First-principles data

1. Ga2Te3 (No. 44): r2SCAN with spin-orbit coupling CB-edge spin splitting Δ_c from r2SCAN 33 meV, valley splitting energy at the top of the valence band with the r2SCAN meta-GGA 0.000 meV